DFT results

Sr2NiTaO6 [Fm-3m, No. 225] by r2SCAN -> density of states within about 0.2 eV of the Fermi level 0.135 states/eV per atom, spin polarisation near the Fermi level 100 %, largest spin moment on one atom 1.027 μB